Simulation summary

According to GGA-PBE, AsGa7P6 [Imm2, No. 44] (-2% strain applied along the [100] axis) has a mean atomic volume of 21.0 Å^3/atom. According to revPBE, GeN8Si4Ti [F-43m, No. 216] (remark: doubtful: it includes the strain energy of another functional's geometry) has an E_form of -0.79 eV per atom.